At the G0W0 from HSE06 level, O4 V1 Zr1 (P2/c) shows a least direct gap within one spin by G0W0 from HSE06 of 3.06 eV, a splitting of the conduction edge between the spins by G0W0 from HSE06 of 0.00 eV, a band gap by G0W0 from HSE06 of 2.98 eV and a splitting of the valence edge between the spins by G0W0 from HSE06 of 0.00 eV.